Computed values

Al2SbAs (P-4m2), Zn interstitial, alloy with ordered site occupancies by r²SCAN+rVV10 (remark: the spin is unsure; a lower state may be missing) => number of unpaired electrons in the +2 charge state 0.0, number of unpaired electrons in the +1 charge state 1, number of unpaired electrons in the 0 charge state 0.0, Zn local moment for q = +1 (PAW sphere) 0.20 μB